Calculated properties

Formula	Symmetry	Case	Theory	Result
PtV₈	I4/mmm	-	rMS-RPBEl	D(E) averaged from about 0.2 eV below to about 0.2 eV above E_F 1.032 states/eV per atom
Al₅Co₂RhRu₂	P4/mmm	-	MACE-MPA-0 (machine-learned potential)	elastic stiffness coefficient c44 119.0 GPa; Hill-averaged Poisson ratio 0.251; polycrystalline P-wave velocity 6.889 km/s; polycrystalline shear wave velocity 3.973 km/s; θ_D from elastic constants 560.9 K
Ga₄Pd₃Sr₂Zn	P4̄m2	-	PBEsol	formation energy -0.62 eV per atom
α-MnO₄S	-	-1.2% equibiaxial strain in (001)	HSEsol	net magnetic moment μ 0.83 μ_B/atom
SSeZr	Pmn2₁	-	HSE06+D3(BJ)	formation energy -1.70 eV per atom
C₄H₆N₂O₂Ge	Pmmn	-	rVV10	calculated minimum direct band gap 4.713 eV
C₆FeK₂MnN₆	Fm3̄m	-	PBEsol	D(E) averaged from about 0.4 eV below to about 0.4 eV above E_F 0.265 states/eV per atom; near-E_F spin polarization -91.07 %; maximum local spin moment 0.800 μ_B
Bi₂Ni₈P	Immm	-	PBEsol	θ_D from elastic constants 250.4 K
AlIr₂V	Fm3̄m	-	PET-OMat-S (machine-learned potential)	elastic stiffness coefficient c11 48.59 GPa; elastic stiffness coefficient c12 317.9 GPa; elastic stiffness coefficient c44 108.5 GPa
Ge₂PbSi	Amm2	uniaxially strained by +1.6% along [100]	WC	calculated electronic band gap 0.00 eV
F₆FeNi	R3̄	-	r2SCAN	formation energy -2.24 eV per atom
AlPb₃Pd₂	Fmm2	-	PET-OMAD-S (machine-learned potential)	G_Hill 20.58 GPa; polycrystalline Young's modulus (Hill) 56.65 GPa; Hill-averaged Poisson ratio 0.376; polycrystalline P-wave velocity 3.046 km/s; polycrystalline shear wave velocity 1.357 km/s; θ_D from elastic constants 164.4 K
In4AlP4Sb	Imm2	+1.5% biaxial strain in the (001) plane	GFN1-xTB (tight binding)	mean atomic volume 26.7 Å3/atom
SrRh2SiGe	Fmm2	Fmm2 order	r2SCAN	formation energy -0.92 eV per atom
MoN₂Ti	P3̄m1	-	r2SCAN	D(E) averaged from about 0.2 eV below to about 0.2 eV above E_F 0.331 states/eV per atom
S₄Se₂TaW₂	P3m1	+0.75% equibiaxial strain in (0001)	r²SCAN+D3(BJ)	D(E) averaged from about 0.2 eV below to about 0.2 eV above E_F 0.271 states/eV per atom; strain-induced change in total energy 1.757 meV per atom; half-trace of the in-plane stress tensor (compression negative) 1.976 GPa